[r2SCAN+U] monoclinic CoO6RuSr2 (No. 12): root-mean-square displacement of Sr along one axis at 298 K = 0.083 Å, root-mean-square displacement of Co along one axis at 298 K = 0.064 Å, root-mean-square displacement of Ru along one axis at 298 K = 0.053 Å, root-mean-square displacement of O along one axis at 298 K = 0.091 Å